First-principles data

We ran r2SCAN on ZrO₂ (zirconia) (Pca2₁) (polar orthorhombic, axes b < c < a, uniaxial tension along [001], other stresses relaxed) and found that its lateral strain normal to both the tensile axis and [100] at 1% elongation is -0.3 %, its lateral strain normal to both the tensile axis and [100] at 2.5% elongation is -0.7 %, its lateral strain normal to both the tensile axis and [100] at 5% elongation is -1.5 %, its lateral strain normal to both the tensile axis and [100] at 6.2% elongation is -2.0 %, its lateral strain normal to both the tensile axis and [100] at 7.5% elongation is -2.5 % and its lateral strain normal to both the tensile axis and [100] at 7.9% elongation is -2.7 %.
We ran r2SCAN on an ordered alloy with Ta on 1 of 16 Mo sites in Mo (Im-3m) (neutral Mo15Ta cell of symmetry Pm-3m, in tension along [100], other stresses relaxed) and found that its lateral strain normal to both the tensile axis and [010] at 1% elongation is -0.2 %, its lateral strain normal to both the tensile axis and [010] at 2.5% elongation is -0.6 %, its lateral strain normal to both the tensile axis and [010] at 5% elongation is -1.2 %, its lateral strain normal to both the tensile axis and [010] at 7.5% elongation is -1.8 %, its lateral strain normal to both the tensile axis and [010] at 10% elongation is -2.4 % and its lateral strain normal to both the tensile axis and [010] at 12.5% elongation is -3.2 %.